When the etch step (*N)SiF3 + H(g) → *NH + SiF3(g) (H• breaking the last Si-N back bond, from the N side; once the site has reacted with 2 HF) on amorphous Si3N4 with 4.3 F and 4.3 NH per nm² (at a site with one Si that starts bonded to F at 1.57, F at 1.58, F at 1.58 and N at 1.67 Å, whose 1.67 Å bond breaks, 1.16 nm² cell) is calculated with HSE06-D3(BJ)//r2SCAN+rVV10 (remark: its edge-sharing tetrahedra may be unusually reactive; one patch of a glass that a learned potential made; one site of one small amorphous model; the surface is metastable, as it has a lower form), the theoretical thin-slab band gap including surface states after the reaction step and removal of any gaseous product is 5.07 eV, the slab HOMO energy vs. vacuum after reaction, with any gas-phase product removed is -6.40 eV and the bottom of the slab's unoccupied states relative to vacuum at the end of the step, with any evolved gas removed is -1.33 eV.
We ran HSE06-D3(BJ)//r2SCAN+rVV10 on the etch step (*O)2Si(CH3)2 + HCl(g) → (*O)SiCl(CH3)2 + *OH (HCl breaking the Si-O back bond) on amorphous SiO2 functionalized with Si-CH3 at 4.1 groups per nm² (at the Si that starts bonded to O at 1.64, O at 1.65, C at 1.84 and C at 1.85 Å, whose 1.65 Å bond breaks, 1.45 nm² cell) (remark: may include the release of crowding strain; one patch of a glass that a learned potential made; one site of one small amorphous model) and found that its theoretical band gap of the thin slab with adsorbed products, including surface states is 7.01 eV.
When the reaction AlCl3(g) → AlCl2* + Cl* (dissociative adsorption) at the two atoms of one dimer (bare Si and bare Si) on otherwise passivated Si(001)-(2×1):H surface (2.36 nm² cell) is calculated with HSE06-D3(BJ)//r2SCAN+rVV10 (remark: its k-points omit Γ, so the gap may be too wide), the theoretical pre-reaction bandgap of the thin slab with surface states included is 1.55 eV, the E_HOMO (slab, vs. vacuum, before reaction) is -5.34 eV, the position of the initial slab's lowest empty electronic state relative to E_vac is -3.79 eV and the theoretical thin-slab band gap including surface states with the products adsorbed is 2.40 eV.